Calculated properties

r²SCAN predicts that RbK3Mo2O8 [P-3m1, No. 164] has an unsigned quadrupole coupling constant (QCC) of Mo of 1.72 MHz and a max. NQR freq. (Mo) of 0.515 MHz.

r²SCAN predicts that K2MoH7 [C2/c, No. 15] has an unsigned quadrupole coupling constant (QCC) of Mo of 7.31 MHz and a max. NQR freq. (Mo) of 2.18 MHz.

r2SCAN+rVV10 predicts that Na2PtBr6 [R-3, No. 148] has an unsigned quadrupole coupling constant (QCC) of Br of 409 MHz and a max. NQR freq. (Br) of 205 MHz.

r²SCAN predicts that Rb2BaP4O12 [I-4, No. 82] has an unsigned quadrupole coupling constant (QCC) of Ba of 22.6 MHz, a max. NQR freq. (Ba) of 11.3 MHz, a principal component of the electric field gradient at the phosphorus site of -8.17 ×10²¹ V/m² and a η of the EFG at P of 0.61.

r²SCAN predicts that ZrTi2Rh3 [P4/mmm] has an unsigned quadrupole coupling constant (QCC) of Ti of 6.16 MHz and a max. NQR freq. (Ti) of 1.32 MHz.

r2SCAN+rVV10 predicts that La3CuGaSe7 [P6_3, No. 173] has an unsigned quadrupole coupling constant (QCC) of Cu of 21.0 MHz, a max. NQR freq. (Cu) of 10.5 MHz, a principal component of the electric field gradient at the gallium site of -0.67 ×10²¹ V/m², a η of the EFG at Ga of 0.00, an unsigned quadrupole coupling constant (QCC) of Ga of 2.77 MHz and a max. NQR freq. (Ga) of 1.39 MHz.

r²SCAN predicts that Hf2Ir3Zn2 [C2/m, No. 12] has an unsigned quadrupole coupling constant (QCC) of Zn of 20.2 MHz and a max. NQR freq. (Zn) of 5.92 MHz.

r²SCAN gives Ta3V3Pt2 [R32, No. 155] an unsigned quadrupole coupling constant (QCC) of V of 1.65 MHz and a max. NQR freq. (V) of 0.348 MHz.

r2SCAN+U gives GaCrGeO6 [P42nm] an unsigned quadrupole coupling constant (QCC) of Cr of 29.0 MHz, a max. NQR freq. (Cr) of 14.7 MHz, a principal component of the electric field gradient at the germanium site of 1.88 ×10²¹ V/m², a η of the EFG at Ge of 0.08, an unsigned quadrupole coupling constant (QCC) of Ge of 8.91 MHz and a max. NQR freq. (Ge) of 1.48 MHz.

r2SCAN+rVV10 predicts that C9H9NO2S [P-1] has an unsigned quadrupole coupling constant (QCC) of S of 2.95 MHz and a max. NQR freq. (S) of 1.51 MHz.

r²SCAN gives CaSc2Pt2 [I4/mmm, No. 139] an unsigned quadrupole coupling constant (QCC) of Sc of 9.51 MHz and a max. NQR freq. (Sc) of 2.04 MHz.

r²SCAN predicts that MnNi7As2 [I4/mmm, No. 139] has an unsigned quadrupole coupling constant (QCC) of As of 1.37 MHz and a max. NQR freq. (As) of 0.684 MHz.